First-principles data

Crystal & Case & Method & Remark & kB T² d ln k_des/dT for the gaseous product at 250 °C [eV] & lg(k_des/s⁻¹) for gaseous product desorption, T = 250 °C \\
\hline
amorphous SiO2 with 4.1 OH per nm² & reaction O-H* + Hf(NEtMe)4 → O-Hf(NEtMe)3* + HNEtMe (with further changes of bonds; Hf(NEtMe)4 = tetrakis(ethylmethylamido)hafnium), 1.45 nm² cell, gas at 10 Pa & transition-state theory on ωB97M-V//r²SCAN+rVV10 & not checked against measurements; an upper limit; one patch of a glass that a learned potential made; other bonds change too; the slab has a lower form & 1.34 & 5.1 \\